{"compound": "amorphous gallium-zinc oxide (1:5 Ga:Zn)", "system": "O atom (bonded to 2 Ga and 1 Zn; to 2 Ga and 2 Zn without the defect; 2.78 Å from the defect) at an O vacancy (charge +2; the missing O was bonded to 2 Ga and 1 Zn; nearest metals Zn at 2.3 Å, Ga at 2.9 Å, Ga at 2.9 Å, Zn at 3.0 Å and Zn at 3.2 Å)", "method": "LAK on r2SCAN geometries", "remark": "such values missed their lab check; a learned potential made the glass; includes a lasting rearrangement of the glass", "oxygen-17 quadrupolar coupling C_Q [MHz]": 5.67}
{"compound": "o-hafnium oxide", "space_group": "#29", "system": "aluminum-aluminum pair (Al_{Hf}–Al_{Hf}), charge -1, spin 1/2, about C1 symmetry, nucleus: Al with 5 O at 1.87 to 2.18 Å, part of the defect, 2.73 Å from the atom with the most spin", "method": "PBEsol on HSE06 geometries", "remark": "this charge is never the stable one; the electron may be partly the host's own", "²⁷Al CQ [MHz]": 6.31, "site spin magnetisation (Voronoi-cell integration) [electrons]": -0.001}
{"compound": "4H-silicon carbide", "system": "chlorine in an interstitial position (Cl_{i}), 4H, q = +1, n_def = 1×10²⁰ cm⁻³, without phonon-carrier scattering, isotropic average", "method": "r2SCAN + T-matrix and Boltzmann transport", "remark": "this method missed its lab check on dopants that give free carriers; the defect's scattering is probably a little low", "relative reduction in κph (300 K) [%]": 51, "Δ(1/κ) at 300 K [m K/kW]": 2.4}
{"compound": "B1 magnesium oxide", "system": "substitutional vanadium on the magnesium site, charge 0, spin 3/2, about Oh symmetry, nucleus: V with 6 O at 2.14 Å, part of the defect and with the most spin", "method": "DD-PBE0 on HSE06 geometries", "site spin magnetisation (Voronoi-cell integration) [electrons]": 2.688}
{"compound": "TaSi2", "space_group": "P6222", "system": "interstitial O, most stable site, O taken from H2O with release of H2", "method": "r2SCAN+rVV10 on rescaled r2SCAN geometries", "remark": "not checked against measurements", "E_sol (no ZPE) [eV]": 2.31, "ZPE-corrected solution energy (ZPE from r2SCAN) [eV]": 2.09}
{"compound": "F-modified m-ZrO2(001) with 7.5 nm⁻² bridge-bonded F, after 2:1 F-for-O substitution of 2.8 O nm⁻²", "system": "reaction O(surface) + 2 HF(g) → 2 F(surface) + H2O(g), A = 1.07 nm² per surface cell", "method": "HSE06//r2SCAN+rVV10", "remark": "not checked against measurements; a rebuilt layer, which a real surface needn't reach", "mean reaction energy between zero coverage and this coverage [eV]": -1.51, "mean differential reaction energy over the coverage step from 1.9 per nm² to this coverage [eV]": -1.41}
{"compound": "zinc-blende-type AlN alloyed with In and La at cation fractions of 12.5% and 12.5%, respectively", "system": "fully relaxed, single Al36In6La6N48 SQS", "method": "r2SCAN+rVV10", "remark": "not checked against measurements", "energy difference from the wurtzite phase, E − E_wurtzite [meV per formula unit]": 49.4}
{"compound": "Cl-covered Cu(111) (9.1 Cl nm⁻², added to the bare surface)", "system": "one impact of a neutral 50 eV Ar atom, incident along the normal, aimed at a point 0.1 Å from the highest atom, which is Cl, on a line that passes 0.11 Å from Cl 1.6 Å above the top and 1.10 Å from Cu 0.4 Å below the top, slab at 0 K, at the moment of the greatest force on the projectile", "method": "RPBE on r2SCAN geometries", "remark": "not checked against measurements; one trajectory, not a mean", "E_pot relative to the resting slab plus the isolated projectile [eV]": 25.37}
{"compound": "Ti at the coincidence interface of Rh(111) with TiN(001)", "system": "substituting on the most open Rh site, one solute atom per 1.00 nm², matched at 16:11 surface cells, rotated by 4.3°, TiN strained by 2.4% and -0.8%", "method": "r²SCAN", "remark": "not checked against measurements; an idealized interface, with no sites tried inside the TiN", "ΔE_seg (bulk Rh substitutional reference, negative = exothermic segregation) [eV]": -0.05}
{"compound": "interstitial H near the interface of Si3N4 on Si(001)", "system": "1.5 Å into the amorphous Si3N4 from interface 2, bonded to 1 N at charge +1, bonded to 1 Si at charge -1", "method": "HISS", "remark": "one site in one model; one charge is only metastable; its depth differs with its charge; the same calculation in HSE06 missed its lab check", "thermodynamic transition level ε(+1/-1) relative to the Si valence band maximum [eV]": 1.45}
{"compound": "CCHCHCHCC on the (111) surface of iridium precovered with 3.9 nitrogen atoms per nm²", "system": "lateral cell area: 1.03 nm²", "method": "rev-vdW-DF2", "remark": "this method missed its lab check on clean surfaces", "formation energy relative to CH4(g) and H2(g) [eV]": 7.21, "shift in adsorption energy vs. the clean surface (positive if weaker) [eV]": 0.94}
{"compound": "bare Ru(0001)", "system": "gain peak (mostly the antisymmetric C-H stretch of CH3 bonded to Si) in the infrared difference spectrum (after less before, reacting groups only, field normal to the surface, 20 cm-1 line width) of the step SiHMe3 → SiMe3* + H*, 1.0 nm² cell", "method": "r2SCAN+rVV10", "remark": "not checked against measurements; the product may have lower forms", "increase in infrared intensity per cell (equivalent single line of the same height) [km/mol]": 2.9}
{"compound": "GaN(10-10) with one NH2 on each surface Ga atom and one H on each surface N atom", "system": "O atom (in O2; bonded to O) of reacted O3 (split into H2NO (with NH2 from the slab, with no bond to the surface) and O2 (on Ga)), θ = 1.01 nm⁻²", "method": "HSE06 ΔSCF on r2SCAN+rVV10 geometries", "remark": "its lab check passed, but had no case like this; other products may be lower; less sure, as electrons probably drifted into a level that the hole pulls down", "O 1s core-level binding energy (CLBE, from the surface's pre-adsorption vacuum level, aligned to one measured peak) [eV]": 536.35}
{"compound": "gas-phase CH3OH activation by MoI4 through oxidative addition to yield MoH(CH3O)I4", "method": "transition-state theory with Eckart tunneling on PW6B95-D3(BJ)//ωB97X-D3(BJ)", "remark": "the same calculation in ωB97M-V missed its lab check on rates; spin-contaminated; needs a change of spin, so may be far slower; may be far slower at low pressure; a path in another spin may be far faster", "log10 k (k in cm³ molecule⁻¹ s⁻¹, 100 °C, singlet path, high-pressure limit)": -38.9, "log10 k (k in cm³ molecule⁻¹ s⁻¹, 200 °C, singlet path, high-pressure limit)": -33.5, "log10 k (k in cm³ molecule⁻¹ s⁻¹, 300 °C, singlet path, high-pressure limit)": -30.0, "log10 k (k in cm³ molecule⁻¹ s⁻¹, 400 °C, singlet path, high-pressure limit)": -27.5}
{"compound": "cubic indium phosphide", "space_group": "#216", "system": "tin-beryllium pair (Sn_{In}–Be_{In}), charge 0, Cs symmetry, local vibrational mode: the 6th highest of 6, in a phonon gap", "method": "r²SCAN", "remark": "its lab check passed, but had no case like this", "harmonic wavenumber [cm-1]": 239}
{"compound": "a free-standing (110) film of 8 cation layers cut from monoclinic (P21/c) Hf0.5Zr0.5O2", "system": "Hf and Zr in alternate planes, with 1 × (O added as a peroxide) on each face per 38 Å² cell", "method": "one-shot HSE06 on r2SCAN+rVV10 orbitals and geometries", "remark": "this method missed its lab check; the k-mesh can miss a band edge", "IP (bulk VBM, higher-vacuum-level side) [eV]": 7.37, "bulk-based ionization potential (IP) of the surface with lower E_vac [eV]": 7.28}
{"compound": "wurtzite aluminum nitride", "system": "vacancy-silicon pair (V_{Al}–Si_{Al}), charge +1, spin 3/2, about C1 symmetry, nucleus: Al with 4 N at 1.87 to 1.92 Å, 5.05 Å from the atom with the most spin", "method": "r2SCAN on HSE06 geometries", "remark": "the ground state is unsure", "²⁷Al CQ [MHz]": -2.99, "site spin magnetisation (Voronoi-cell integration) [electrons]": -0.002}
{"compound": "Al2O3 on indium-terminated (001) InP", "system": "O atom (bonded to 2 Al at 1.80 to 1.81 Å and 1 In at 2.25 Å; 2.3 Å from the defect's centre; 1.1 Å into the amorphous Al2O3 from the interface) at an In dangling bond (backed by two P and one O) (charge +1; 0.6 Å into the InP from the interface) in a stack", "method": "HSE06 ΔSCF", "remark": "atoms' shifts narrowly missed their lab check; one small model of the interface; the defect has rebonded away from its first site", "EB(O 1s, with defect) − EB(O 1s, same atom without defect) [eV]": 0.64}
{"compound": "orthorhombic disilicon dinitride oxide (Si2N2O)", "space_group": "#36", "system": "phosphorus-aluminum pair (P_{Si}–Al_{Si}), defect charge +1, electron spin 1/2, point symmetry ~C1", "method": "PBEsol on HSE06 geometries", "net unpaired spin on all aluminum atoms combined [electrons]": 0.00, "net unpaired spin on all nitrogen atoms combined [electrons]": 0.90, "net unpaired spin on all oxygen atoms combined [electrons]": 0.11, "net unpaired spin on all phosphorus atoms combined [electrons]": 0.00, "net unpaired spin on all silicon atoms combined [electrons]": 0.00}
{"compound": "zinc-blende GaAs", "space_group": "F-43m", "system": "O on As's site next to interstitial H, net spin 1 μB at charge +1 and 0 μB at charge 0, in a metastable form at charge 0", "method": "DD-r2SCAN", "remark": "one charge is never the lowest (negative U); it has rearranged away from the named sites; one vibration describes it poorly; from an extrapolated curve; such values missed their lab check", "Huang–Rhys factor for lattice relaxation after the charge-state change 0 → +1, evaluated in charge state +1": 64}
{"compound": "aqueous HF plus H3O⁺ etching step breaking the Si-O bond of Si(CH2CH2CF3)(CH3)2-OSiH3 (silylated oxide or low-k film cluster model)", "system": "direct mechanism with no adduct intermediate, 3 additional explicit waters, preformed etchant complex at 1 mol/L", "method": "ωB97M-V/SMD//B3LYP-D4", "remark": "this method missed its lab check", "G_rel of the reactant complex (RC) at 25 °C, with the infinitely separated reactants set to zero [kJ mol⁻¹]": 31.4, "transition-state free energy at 25 °C for silicon–fluorine bond formation, silicon–oxygen bond cleavage and 3 hydrogen transfers, referenced to infinitely separated reactants [kJ mol⁻¹]": 81.7, "Gibbs free energy of the product complex relative to the separated reactants at 25 °C [kJ mol⁻¹]": 13.8}
{"compound": "α-cristobalite SiO2(101) with 4.9 F per nm²", "system": "N atom (bonded to 2 C and Si) of intact adsorbed SiMe2(NMe2)2, coverage 0.61 per nm²", "method": "r2SCAN on r2SCAN+rVV10 geometries", "atoms-in-molecules (AIM) charge on N in the ground state [e]": -1.57, "Bader atomic charge q(N) in the core-hole final state, hole charge counted [e]": -1.33, "number of electrons gained by the adsorbate on core-hole formation from Bader analysis, which overestimates the charge transfer": 0.06}
{"compound": "the reaction H2* → 2 H* on Rh(211) precovered with 7.5 O per nm²", "system": "1.07 nm² cell", "method": "RPBE//rev-vdW-DF2", "remark": "not checked against measurements", "reaction energy for separately adsorbed reactants and products [eV]": -0.28}
{"compound": "subsurface interstitial H under the Ni/Si-terminated NiSi(010) surface", "system": "axes b < a < c, the most weakly bound atom of an adsorbed layer of 10.4 H atoms/nm² (6 per cell), with the others left on the surface, most stable site 2.15 to 4.3 Å deep", "method": "rev-vdW-DF2", "largest H-induced displacement of a host atom (all H atoms in the cell combined) [Å]": 0.14, "E_strain of the host lattice (whole cell, due to all H atoms) [eV]": 0.44}
{"compound": "Pca2₁ Hf0.5Zr0.5O2 with 6.25% Er on cation sites, compensated by vacancies on 1.56% of O sites", "system": "ε = 0% (biaxial), (111) film, Hf15Zr15Er2O63 SQS supercell, uniform P reversal, spacer and polar layers trading places", "method": "r2SCAN+rVV10", "remark": "4f levels left out", "V‡ per cation site [Å³]": 33.75, "computed band gap (at the transition state) [eV]": 4.1}
{"compound": "a-InGaZnO4 obtained at a quenching rate of 3 K ps⁻¹", "system": "O atom (bonded to 2 In and 2 Zn; 3.35 Å from the defect) at interstitial H (charge +1; as a hydroxyl; nearest metals Ga at 2.5 Å, In at 2.7 Å, Ga at 2.9 Å, In at 3.1 Å and Zn at 3.1 Å)", "method": "r²SCAN", "remark": "such values missed their lab check; a learned potential made the glass", "oxygen-17 quadrupolar coupling C_Q [MHz]": -1.65, "electric-field-gradient (EFG) asymmetry η": 0.87}
{"compound": "TiO(CH3CH(CH3)O) adsorbed on N/Ti-terminated TiN(100)", "method": "r2SCAN+rVV10//rev-vdW-DF2", "remark": "the same calculation in rev-vdW-DF2 missed its lab check", "formation energy (reference phases: Ti(s), CH4(g), H2O(g), H2(g)) [eV]": -1.36}
{"compound": "amorphous gallium-zinc oxide (5:1 Ga:Zn)", "system": "O atom (bonded to 3 Ga; 2.77 Å from the defect) at an O vacancy holding one H (charge +1; as H on metal; the missing O was bonded to 3 Ga; nearest metals Ga at 1.6 Å, Ga at 1.9 Å, Ga at 2.3 Å, Ga at 3.2 Å and Ga at 3.6 Å)", "method": "LAK on r2SCAN geometries", "remark": "such values missed their lab check; a learned potential made the glass; includes a lasting rearrangement of the glass", "oxygen-17 quadrupolar coupling C_Q [MHz]": 6.53}
{"compound": "Al2O3/Si(001) stack", "system": "O atom (bonded to 3 Al at 1.70 to 1.95 Å; 3.8 Å from the defect's centre; 2.8 Å into the amorphous Al2O3 from the interface) at interstitial H (charge -1; 0.9 Å into the Si from the interface) in a stack", "method": "r2SCAN ΔSCF on HSE06 geometries", "remark": "atoms' shifts narrowly missed their lab check; one small model of the interface", "EB(O 1s, with defect) − EB(O 1s, same atom without defect) [eV]": 1.00}
{"compound": "amorphous Si3N4 with 4.3 NH2/nm² and 4.3 NH/nm²", "system": "band of the Si-N stretch of NH bonded to Hf and Si (mixed with the bend of NH bonded to Hf and Si; one mode per cell) at the reacting site after the step N-H* + HfCl4 → N-HfCl3* + HCl, A_cell = 1.2 nm²", "method": "GGA-PBEsol", "remark": "not checked against measurements; one small patch, and a learned potential made the glass; the product may have lower forms", "absolute IR intensity A per cell (E-field perpendicular to the surface) [km/mol]": 8.0}
{"compound": "amorphous indium-zinc oxide (1:1 In:Zn)", "system": "H atom (of a hydroxyl; nearest O at 0.972 and 1.94 Å; its O has Zn at 2.06 Å (which has 5 O), Zn at 2.14 Å (6 O), In at 2.18 Å (6 O)) at interstitial H (charge +1; as a hydroxyl; nearest metals Zn at 2.5 Å, Zn at 2.5 Å, Zn at 2.5 Å, In at 2.7 Å and In at 2.8 Å)", "method": "LAK on r2SCAN geometries", "remark": "such values missed their lab check, which had only other elements; a learned potential made the glass; includes a lasting rearrangement of the glass", "²H NMR quadrupolar coupling parameter C_Q [MHz]": 0.268, "electric-field-gradient (EFG) asymmetry η": 0.01}
{"compound": "lanthanum-doped R3m InGaZnO4 with a dopant concentration of 1.4×10²¹ cm⁻³ (11.1% of the gallium sites)", "system": "ordered uncharged dopants in a crystal with separate gallium and zinc layers, r2SCAN-optimized lattice of the undoped material, spin-orbit effects ignored", "method": "HSE06 on r2SCAN geometries", "remark": "this method missed its lab check", "computed doping-induced change in the separation of the host-like conduction and valence band edges [eV]": 0.110}